We ran hybrid DFT (HSE06) on the N_C defect near the polar-face SiO₂/4H-SiC interface (3.9 Å into the 4H-SiC from interface 1, the Si face, (0001), of 4H-SiC against SiO2, at a site bonded to 4 Si) (remark: one site in one model; one charge is only metastable; a charge may be bound only by the small cell; this method missed its lab check; includes rebonding) and found that its fixed-geometry 0 → +1 level above the valence-band edge of 4H-SiC is 2.42 eV, its E_rel (q: 0 → +1, after the vertical transition) is 0.87 eV and its mass-weighted displacement ΔQ between charge states +1 and 0 is 2.0 amu^½ Å.